{"compound": "Hg2SSe", "space_group": "P-4m2", "system": "+1% biaxial strain in the (001) plane, other dimensions held", "method": "DFT (r2SCAN)", "remark": "doubtful: it includes the strain energy of another functional's geometry", "energy relative to the unstrained cell [meV/atom]": 6.876}
{"compound": "Ga2Al4As3Sb3", "space_group": "Cm, #8", "system": "+4.5% shear, axes [100] and [010]", "method": "BLYP", "energy relative to the unstrained cell [meV/atom]": 6.911, "shear stress [GPa]": 1.752}
{"compound": "ordered Cd0.5Zn0.5S0.5Se0.5", "space_group": "P3m1, #156", "system": "[0001] axis strained uniaxially by -3.6%", "method": "PET-MAD-S 1.6 (machine-learned potential)", "energy relative to the unstrained cell [meV/atom]": 8.172, "uniaxial stress, positive in tension [GPa]": -2.930}
{"compound": "Co3Sn2", "space_group": "R-3m, #166", "system": "(0001) biaxial strain, ε = +3%", "method": "DFT (PBE)", "remark": "doubtful", "energy relative to the unstrained cell [meV/atom]": 19.56, "mean in-plane stress, positive in tension [GPa]": 5.929}
{"compound": "ordered NbAs0.5P0.5", "space_group": "Cm, #8", "system": "[100] axis strained uniaxially by -3%", "method": "PET-MAD-S 1.6 (machine-learned potential)", "energy relative to the unstrained cell [meV/atom]": 8.535, "uniaxial stress, positive in tension [GPa]": -5.657}
{"compound": "Pb3ZrTi2O9", "space_group": "Pmm2", "system": "+3% biaxial strain in the (100) plane, other dimensions held", "method": "DFT-LDA", "energy relative to the unstrained cell [meV/atom]": 17.02, "mean in-plane stress, positive in tension [GPa]": 6.821}
{"compound": "ordered PtNi3Ge0.5Si3.5", "space_group": "Pm, #6", "system": "(001) biaxial strain, ε = -1%", "method": "SevenNet-0 (machine-learned potential)", "energy relative to the unstrained cell [meV/atom]": 1.231, "mean in-plane stress, positive in tension [GPa]": -1.507}
{"compound": "ScBa2NbO6", "space_group": "P4/mmm, #123", "system": "(001) biaxial strain, ε = -1.6%", "method": "DFT-LDA", "energy relative to the unstrained cell [meV/atom]": 9.310, "mean in-plane stress, positive in tension [GPa]": -6.814}